First-principles data

With DFT-HSE06, we obtain for a neutral Au vacancy (next to 8 Ag and 4 Sn) in Au3Ag4Sn2 in C2/m (36-atom cell) a density of electronic states g(E) within roughly 0.4 eV on either side of the Fermi level of 0.269 states/eV per atom. With rVV10, we obtain for As substituting for S (site 1 of 3) in TiPt4S3Se7 in P3m1 (1 in 9) a density of electronic states g(E) within roughly 0.4 eV on either side of the Fermi level of 0.327 states/eV per atom. With DFT (LDA), we obtain for Ag2 Al1 in P4/nmm (remark: doubtful) a density of electronic states g(E) within roughly 0.4 eV on either side of the Fermi level of 0.364 states/eV per atom. Calculations on Ca1 In2 Pd4 Y1 in P-6m2 with DFT-HSE06 yield a density of electronic states g(E) within roughly 0.4 eV on either side of the Fermi level of 0.417 states/eV per atom. With DFT-r2SCAN, we obtain for Zn substituting for Mg in MgZr2In in P4/mmm (1 in 8) a density of electronic states g(E) within roughly 0.4 eV on either side of the Fermi level of 0.771 states/eV per atom. Calculations on the point defect P_C (site 2 of 2) in C1 Si7 in Cm (1 in 4) with MS-B86bl yield a density of electronic states g(E) within roughly 0.4 eV on either side of the Fermi level of 0.097 states/eV per atom. Calculations on a neutral C interstitial in Mo5RuAl2 in P-4m2 (32-atom cell) with DFT-r2SCAN yield a density of electronic states g(E) within roughly 0.4 eV on either side of the Fermi level of 0.557 states/eV per atom. Calculations on Sn substituting for Pd in B2 PdAl in Pm-3m (3.12% Sn) with HISS yield a density of electronic states g(E) within roughly 0.4 eV on either side of the Fermi level of 0.233 states/eV per atom. With DFT-r2SCAN, we obtain for Ca10PbSb5 in Amm2 (far pair) a density of electronic states g(E) within roughly 0.4 eV on either side of the Fermi level of 0.250 states/eV per atom and a defect pairing energy (negative when pairing is favourable) of 0.009 eV. Calculations on the point defect Sn_Sb in Ba2 Sb1 Te5 in I4mm (1 in 4) with optB88-vdW yield a density of electronic states g(E) within roughly 0.4 eV on either side of the Fermi level of 0.261 states/eV per atom. With MS-PBEl, we obtain for the point defect Th_Mg⁰ in cubic Laves phase Mg₂Th (24-atom cell) a density of electronic states g(E) within roughly 0.4 eV on either side of the Fermi level of 1.008 states/eV per atom. With DFT-r2SCAN, we obtain for the point defect Nb_La in Bi1 La2 O2 in I4/mmm (1 in 10) a density of electronic states g(E) within roughly 0.4 eV on either side of the Fermi level of 0.284 states/eV per atom. Calculations on the point defect Zn_Al (next to 8 Ni) in Al4 Cu1 Ni3 in Pmmm (1 in 16) with DFT (LDA) yield a density of electronic states g(E) within roughly 0.4 eV on either side of the Fermi level of 0.340 states/eV per atom. With HSE06+D3(BJ), we obtain for the point defect Sb_Mo (site 2 of 2) in Mo2 S8 Ti1 W1 in Pmm2 (1 in 4) a density of electronic states g(E) within roughly 0.4 eV on either side of the Fermi level of 0.172 states/eV per atom. Calculations on Cu2 Mg3 Rh1 in P-3m1 with DFT-r2SCAN yield a density of electronic states g(E) within roughly 0.4 eV on either side of the Fermi level of 0.393 states/eV per atom. Calculations on the point defect Zn_Ge in dinickel germanide (Ni₂Ge) in P6₃/mmc (1 in 12) with DFT-r2SCAN yield a density of electronic states g(E) within roughly 0.4 eV on either side of the Fermi level of 0.552 states/eV per atom.